| Formula | Space group | Case | Functional | Remark | A(⁹¹Zr) principal value (smallest in magnitude) [MHz] | ⁹¹Zr hyperfine interaction tensor eigenvalue of second-largest magnitude [MHz] | ⁹¹Zr principal hyperfine coupling constant of largest magnitude [MHz] |
|---|---|---|---|---|---|---|---|
| monoclinic ZrO2 | P21/c | Os on Zr's site, charge +1, spin 3/2, about C1 symmetry, nucleus: Zr with 7 O at 2.04 to 2.35 Å, 3.38 Å from the atom with the most spin | HSE06 hybrid DFT | hardly checked against measurements for such a metal; the isotropic part is numerically unsure by about 3 MHz; the isotropic part lacks core polarization | -4.71 | -5.27 | -6.96 |